{"formula": "monoclinic Nb2WMo6", "sg": "C2/m", "case": "(100) face, 18.2-Å-thick slab", "xc": "r2SCAN", "calculated band gap [eV]": 0.0}
{"formula": "tetragonal TiPtNiZn", "sg": "I-4m2", "case": "(100) face, 7.6-Å-thick slab", "xc": "LDA", "work function [eV]": 4.7}
{"formula": "PoSbBr", "sg": "P3m1", "case": "sheet, 1 layer", "xc": "HISS+SOC", "calculated band gap [eV]": 1.1}
{"formula": "orthorhombic PdAg2", "sg": "Pnma", "case": "(001) face, 4.5-Å-thick slab", "xc": "r2SCAN", "remark": "doubtful", "work function [eV]": 4.7}